{"formula": "cubic double perovskite AlSr₂SbO₆", "xc": "r2SCAN", "ε∞ (r2SCAN)": 3.64}
{"formula": "RhLaGe", "sg": "P4/nmm", "xc": "r2SCAN+rVV10", "D_calc [g/cm³]": 8.05, "signed distance to the hull of all other phases (positive above) [meV atom⁻¹]": 54, "crystal binding energy relative to isolated atoms [eV per atom]": 5.64, "total DOS at the Fermi energy [per eV per atom]": 0.55}
{"formula": "TlPd2Se3", "sg": "R-3m", "xc": "PBEsol", "cell volume per atom [Å³ per atom]": 23.0}
{"formula": "C15 Pt₂Na", "xc": "PBE", "D_calc [g/cm³]": 12.61, "signed distance to the hull of all other phases (positive above) [meV atom⁻¹]": -221, "crystal binding energy relative to isolated atoms [eV per atom]": 4.41, "total DOS at the Fermi energy [per eV per atom]": 0.37}